Calculated properties

## aqueous conversion of [Sb(SO4)(OH)(H2O)2] (seesaw, singlet, ligand bound by 1 sulfuryl O) to [Sb(HSO4)(OH)2(H2O)] (seesaw, singlet, ligand bound by 1 sulfuryl O, protonated at sulfuryl O), balanced by liquid water; ligand, in any protonation state: sulfate
LC-ωPBE-D3(BJ)/SMD//B3LYP-D4 with no outer waters results
remark: not checked against measurements
ΔG°(25 °C): -3.4 kJ mol⁻¹

## the aqueous conversion of [WO(C2H2O3)(OH)2(H2O)] (distorted octahedral, singlet, ligand bound by 1 alcohol O and 1 carboxyl O) to [WO2(C2H3O3)(OH)] (trigonal bipyramidal, singlet, ligand bound by 1 alcohol O and 1 carboxyl O, protonated at carboxyl O), balanced by liquid water; ligand, in any protonation state: glycolate
LC-ωPBE-D3(BJ)/SMD//B3LYP-D4 with no outer waters results
remark: not checked against measurements
ΔG°(25 °C): 16.7 kJ mol⁻¹

## aqueous conversion of [Ti(H2NSO3)(OH)3(H2O)2] (distorted octahedral, singlet, ligand bound by 1 amide N) to [Ti(H2NSO3)(OH)3(H2O)2] (octahedral, singlet, ligand bound by 1 sulfuryl O), ligand, in any protonation state: sulfamate
PBE0-D3(BJ)/SMD//B3LYP-D4 with no outer waters results
remark: not checked against measurements
ΔG°(25 °C): -8.2 kJ mol⁻¹

## aqueous conversion of [WF6]⁻ (octahedral, doublet) to [WF6(H2O)]⁻ (pentagonal bipyramidal, doublet), balanced with H2O(l)
ωB97M-V/SMD//B3LYP-D4 with no outer waters results
remark: not checked against measurements
ΔG°(25 °C): 30.7 kJ mol⁻¹

## aqueous conversion of [MoO2(H3SiO4)2(OH)]⁻ (trigonal bipyramidal, singlet, ligand bound by 2 O, protonated at O ×6) to [MoO2(H2SiO4)(H3SiO4)(H2O)]⁻ (octahedral, singlet, ligand bound by 3 O, protonated at O ×5), balanced by liquid water; ligand, in any protonation state: silicate
ωB97M-V/SMD//B3LYP-D4 with no outer waters results
remark: not checked against measurements
ΔG°(25 °C): -0.7 kJ mol⁻¹

## aqueous-phase transformation of octahedral [HfF3(OH)2(H2O)]⁻ (S = 0) into trigonal bipyramidal [HfF3(OH)2]⁻ (S = 0), balanced with H2O(l)
LC-ωPBE-D3(BJ)/SMD//B3LYP-D4 with no outer waters results
remark: not checked against measurements
ΔG°(25 °C): 13.7 kJ mol⁻¹

## aqueous conversion of [Zr(O2)(OH)3(H2O)]⁻ (roughly trigonal prismatic, singlet, ligand bound by 2 O) to [Zr(O2)(OH)3]⁻ (trigonal bipyramidal, singlet, ligand bound by 2 O), balanced by liquid water; ligand, in any protonation state: peroxide
r2SCAN-D4/SMD//B3LYP-D4 with no outer waters results
remark: not checked against measurements
ΔG°(25 °C): 6.3 kJ mol⁻¹

## aqueous conversion of [Ga(NH3)3(OH)(H2O)2]²⁺ (octahedral, singlet) to [Ga(NH3)3(OH)]²⁺ (tetrahedral, singlet), balanced with H2O(l)
ωB97M-V/SMD//B3LYP-D4 with no outer waters results
remark: not checked against measurements
ΔG°(25 °C): -2.4 kJ mol⁻¹

## the aqueous conversion of [Ru(CH3N5)2(OH)2(H2O)2]⁺ (octahedral, doublet, ligand bound by 2 ring N, protonated at ring N ×2) to [Ru(CH2N5)(CH3N5)(OH)(H2O)3]⁺ (octahedral, doublet, ligand bound by 2 ring N, protonated at ring N), balanced by liquid water; ligand, in any protonation state: 5-aminotetrazolate
r2SCAN-D4/SMD//B3LYP-D4 with no outer waters results
remark: not checked against measurements
ΔG°(25 °C): 26.9 kJ mol⁻¹

## the aqueous conversion of [Ti(C3H6NO2)(OH)3(H2O)] (distorted octahedral, singlet, ligand bound by 1 amine N and 1 carboxyl O) to [Ti(C3H7NO2)(OH)4] (trigonal bipyramidal, singlet, ligand bound by 1 carboxyl O, protonated at amine N), balanced by liquid water; ligand, in any protonation state: β-alaninate
LC-ωPBE-D3(BJ)/SMD//B3LYP-D4 with no outer waters results
remark: not checked against measurements
ΔG°(25 °C): -3.1 kJ mol⁻¹

## the aqueous conversion of [Ru(NH2OH)(OH)(H2O)4]²⁺ (octahedral, doublet, ligand bound by 1 amine N, protonated at O on N) to [Ru(NH2OH)(OH)(H2O)4]²⁺ (octahedral, doublet, ligand bound by 1 O on N, protonated at amine N), ligand, in any protonation state: hydroxylamine
ωB97M-V/SMD//B3LYP-D4 with no outer waters results
remark: not checked against measurements
ΔG°(25 °C): 5.8 kJ mol⁻¹

## the aqueous conversion of [Ti(C4H4O6)(OH)2(H2O)2] (distorted octahedral, singlet, ligand bound by 1 alcohol O and 1 carboxyl O, protonated at alcohol O and carboxyl O) to [Ti(C4H3O6)(OH)(H2O)2] (octahedral, singlet, ligand bound by 1 alcohol O and 2 carboxyl O, protonated at alcohol O), balanced by liquid water; ligand, in any protonation state: L-tartrate
ωB97M-V/SMD//B3LYP-D4 with no outer waters results
remark: not checked against measurements
ΔG°(25 °C): 3.5 kJ mol⁻¹

## aqueous conversion of [Ru(HO2)(OH)(H2O)4]²⁺ (octahedral, triplet, ligand bound by 1 O, protonated at O) to [Ru(HO2)(OH)(H2O)4]²⁺ (octahedral, singlet, ligand bound by 1 O, protonated at O), ligand, in any protonation state: peroxide
LC-ωPBE-D3(BJ)/SMD//B3LYP-D4 with no outer waters results
remark: not checked against measurements
ΔG°(25 °C): 15.6 kJ mol⁻¹

## aqueous conversion of [Hf(H3SiO4)2(OH)2(H2O)2] (octahedral, singlet, ligand bound by 2 O, protonated at O ×6) to [Hf(H3SiO4)2(OH)2(H2O)] (trigonal bipyramidal, singlet, ligand bound by 2 O, protonated at O ×6), balanced by liquid water; ligand, in any protonation state: silicate
ωB97M-V/SMD//B3LYP-D4 with no outer waters results
remark: not checked against measurements
ΔG°(25 °C): 23.9 kJ mol⁻¹

## the aqueous conversion of [Hf(H2PO2)(OH)3(H2O)2] (distorted octahedral, singlet, ligand bound by 1 O) to [Hf(H2PO2)(OH)3(H2O)3] (pentagonal bipyramidal, singlet, ligand bound by 1 O), balanced by liquid water; ligand, in any protonation state: hypophosphite
PBE0-D3(BJ)/SMD//B3LYP-D4 with no outer waters results
remark: not checked against measurements
ΔG°(25 °C): 32.6 kJ mol⁻¹

## the aqueous conversion of [In(C3H2O4)(H2O)4]⁺ (octahedral, singlet, ligand bound by 2 carboxyl O) to [In(C3H2O4)(H2O)5]⁺ (capped trigonal prismatic, singlet, ligand bound by 2 carboxyl O), balanced by liquid water; ligand, in any protonation state: malonate
PBE0-D3(BJ)/SMD//B3LYP-D4 with no outer waters results
remark: not checked against measurements
ΔG°(25 °C): 20.0 kJ mol⁻¹

## aqueous conversion of [Co(C3H3O4)(H2O)5]⁺ (octahedral, quartet, ligand bound by 1 carboxyl O, protonated at carboxyl O) to [Co(C3H3O4)(H2O)4]⁺ (octahedral, quartet, ligand bound by 2 carboxyl O, protonated at carboxyl O), balanced by liquid water; ligand, in any protonation state: malonate
r2SCAN-D4/SMD//B3LYP-D4 with no outer waters results
remark: not checked against measurements
ΔG°(25 °C): 7.7 kJ mol⁻¹

## aqueous conversion of [Ti(CH3O3S)(OH)3(H2O)2] (distorted octahedral, singlet, ligand bound by 1 sulfuryl O) to [Ti(CH3O3S)(OH)3(H2O)] (trigonal bipyramidal, singlet, ligand bound by 1 sulfuryl O), balanced by liquid water; ligand, in any protonation state: methanesulfonate
PBE0-D3(BJ)/SMD//B3LYP-D4 with no outer waters results
remark: not checked against measurements
ΔG°(25 °C): 8.6 kJ mol⁻¹

## the aqueous conversion of [Y(OH)2(H2O)5]⁺ (capped octahedral, singlet) to [Y(OH)2(H2O)4]⁺ (octahedral, singlet), balanced by liquid water
LC-ωPBE-D3(BJ)/SMD//B3LYP-D4 with no outer waters results
remark: not checked against measurements
ΔG°(25 °C): -2.8 kJ mol⁻¹

## aqueous conversion of [Sr(C2O4)(H2O)6] (square antiprismatic, singlet, ligand bound by 2 carboxyl O) to [Sr(C2O4)(H2O)6] (capped octahedral, singlet, ligand bound by 1 carboxyl O), ligand, in any protonation state: oxalate
LC-ωPBE-D3(BJ)/SMD//B3LYP-D4 with no outer waters results
remark: not checked against measurements
ΔG°(25 °C): 11.4 kJ mol⁻¹

## the aqueous conversion of [MoF3(OH)(H2O)2] (distorted octahedral, triplet) to [MoF3(OH)(H2O)] (trigonal bipyramidal, triplet), balanced by liquid water
ωB97M-V/SMD//B3LYP-D4 with no outer waters results
remark: not checked against measurements
ΔG°(25 °C): 25.4 kJ mol⁻¹

## the aqueous conversion of [InCl3(OH)(H2O)2]⁻ (distorted octahedral, singlet) to [InCl3(OH)(H2O)]⁻ (trigonal bipyramidal, singlet), balanced by liquid water
r2SCAN-D4/SMD//B3LYP-D4 with no outer waters results
remark: not checked against measurements
ΔG°(25 °C): -7.1 kJ mol⁻¹

## aqueous conversion of [Mn(C6H4O2)(H2O)4] (octahedral, sextet, ligand bound by 2 phenolic O) to [Mn(C6H4O2)(H2O)3] (trigonal bipyramidal, sextet, ligand bound by 2 phenolic O), balanced by liquid water; ligand, in any protonation state: catecholate
r2SCAN-D4/SMD//B3LYP-D4 with no outer waters results
remark: not checked against measurements
ΔG°(25 °C): 4.9 kJ mol⁻¹

## the aqueous conversion of [Co(C2H4NO2)2(H2O)2] (octahedral, quartet, ligand bound by 2 amine N and 2 carboxyl O) to [Co(C2H4NO2)2(H2O)] (trigonal bipyramidal, quartet, ligand bound by 2 amine N and 2 carboxyl O), balanced by liquid water; ligand, in any protonation state: glycinate
ωB97M-V/SMD//B3LYP-D4 with no outer waters results
remark: not checked against measurements
ΔG°(25 °C): 7.9 kJ mol⁻¹

## aqueous conversion of [Al(C2H5NO2)(OH)(H2O)4]²⁺ (octahedral, singlet, ligand bound by 1 carboxyl O, protonated at amine N) to [Al(C2H5NO2)(OH)(H2O)3]²⁺ (trigonal bipyramidal, singlet, ligand bound by 1 carboxyl O, protonated at amine N), balanced by liquid water; ligand, in any protonation state: glycinate
ωB97M-V/SMD//B3LYP-D4 with no outer waters results
remark: not checked against measurements
ΔG°(25 °C): 19.9 kJ mol⁻¹

## aqueous conversion of [Fe(NH2OH)2(H2O)4]³⁺ (octahedral, sextet, ligand bound by 2 O on N, protonated at amine N ×2) to [Fe(NH2OH)2(H2O)5]³⁺ (capped octahedral, sextet, ligand bound by 2 O on N, protonated at amine N ×2), balanced by liquid water; ligand, in any protonation state: hydroxylamine
ωB97M-V/SMD//B3LYP-D4 with no outer waters results
remark: not checked against measurements
ΔG°(25 °C): 36.0 kJ mol⁻¹

## the aqueous conversion of [CoCl4(H2O)2]⁻ (octahedral, singlet) to [CoCl4(H2O)]⁻ (trigonal bipyramidal, quintet), balanced by liquid water
PBE0-D3(BJ)/SMD//B3LYP-D4 with no outer waters results
remark: not checked against measurements; a closed shell was kept, though an open one is lower; a structure keeps a stray imaginary mode
ΔG°(25 °C): -42.7 kJ mol⁻¹

## the aqueous conversion of [HfF(OH)(H2O)5]²⁺ (distorted pentagonal bipyramidal, singlet) to [HfF(OH)(H2O)4]²⁺ (octahedral, singlet), balanced by liquid water
PBE0-D3(BJ)/SMD//B3LYP-D4 with no outer waters results
remark: not checked against measurements
ΔG°(25 °C): 9.9 kJ mol⁻¹

## aqueous conversion of [Ni(C3H2O4)2(H2O)2]²⁻ (octahedral, triplet, ligand bound by 4 carboxyl O) to [Ni(C3H2O4)2]²⁻ (square planar, singlet, ligand bound by 4 carboxyl O), balanced by liquid water; ligand, in any protonation state: malonate
PBE0-D3(BJ)/SMD//B3LYP-D4 with no outer waters results
remark: not checked against measurements
ΔG°(25 °C): 59.9 kJ mol⁻¹

## the aqueous conversion of [La(H3SiO4)(H2O)7]²⁺ (square antiprismatic, singlet, ligand bound by 1 O, protonated at O ×3) to [La(H3SiO4)(H2O)8]²⁺ (capped square antiprismatic, singlet, ligand bound by 1 O, protonated at O ×3), balanced by liquid water; ligand, in any protonation state: silicate
LC-ωPBE-D3(BJ)/SMD//B3LYP-D4 with no outer waters results
remark: not checked against measurements
ΔG°(25 °C): 15.0 kJ mol⁻¹

## aqueous conversion of [Mg(NO3)(H2O)5]⁺ (octahedral, singlet, ligand bound by 1 O) to [Mg(NO3)(H2O)4]⁺ (octahedral, singlet, ligand bound by 2 O), balanced by liquid water; ligand, in any protonation state: nitrate
LC-ωPBE-D3(BJ)/SMD//B3LYP-D4 with no outer waters results
remark: not checked against measurements
ΔG°(25 °C): 0.2 kJ mol⁻¹

## aqueous conversion of [Ga(C3H5NO2S)(H2O)3]⁺ (octahedral, singlet, ligand bound by 1 amine N, 1 carboxyl O and 1 thiol S) to [Ga(C3H6NO2S)(OH)(H2O)3]⁺ (octahedral, singlet, ligand bound by 1 amine N and 1 carboxyl O, protonated at thiol S), balanced by liquid water; ligand, in any protonation state: L-cysteinate
ωB97M-V/SMD//B3LYP-D4 with no outer waters results
remark: not checked against measurements
ΔG°(25 °C): 10.1 kJ mol⁻¹